rev-vdW-DF2 predicts that the reaction Ir(hfac)(CO)2* → Ir(hfac)(CO)* + CO* on Ir(211) precovered with 5.5 CH3 per nm² (1.82 nm² cell, hfac: hexafluoroacetylacetonate) (remark: the saddle has no imaginary mode on a rigid slab) has a Ir-C distance in the transition state (breaking bond) of 2.22 Å, a net Bader charge on the adsorbate in the transition state of -0.82 e and a zero-point correction to the forward barrier of -0.01 eV.